Calculated properties

| compound | symmetry | system | theory | remark | result |
|---|---|---|---|---|---|
| ordered In0.125Ga0.875N | No. 156 | neutral vacancy on the N sublattice (VN) (site 7 of 8), 48-atom simulation cell | DFT (LDA) | - | calculated maximum bandgap in the neighbourhood of the Fermi energy 0.947 eV; calculated E_LUMO − E_HOMO 0.000 eV |
| Sn2CGe(11-20) surface | No. 160 | 7.7 Å thick film | WC | doubtful: it includes the strain energy of another functional's geometry | surface energy σ 0.63 J/m^2 |